Calculated properties

Crystal  System  Theory  Remark  Dissociation energy for release of a free H atom, defect charge q = +1 in both initial and final states [eV]  Dissociation energy for release of a free H atom, defect charge q = 0 in both initial and final states [eV]  H binding energy E_b (free-atom reference, E_F at the In₀.₅Ga₀.₅As VBM, positive = bound) [eV]  H removal energy referenced to the free atom at E_F = (E_c + E_v)/2 of In₀.₅Ga₀.₅As (positive if bound) [eV]  H binding energy E_b (free-atom reference, positive if bound, E_F at the In₀.₅Ga₀.₅As CBM) [eV]
O on As's site with added H near the interface of Al2O3 on As-terminated In0.5Ga0.5As(001)  4.4 Å into the In0.5Ga0.5As from interface 1, the upper As-terminated (001) face of In0.5Ga0.5As against Al2O3  r2SCAN  one site in one model; not checked against measurements  2.45  2.98  2.56  2.66  2.75